DFT results

Q: What does MACE-MPA-0+D3(BJ) (machine-learned potential) give for MgZn3S4 (P3m1) (+3% biaxial strain in the (0001) plane) (remark: without LO-TO splitting)?
A: The highest optical phonon frequency at Γ is 354 1/cm.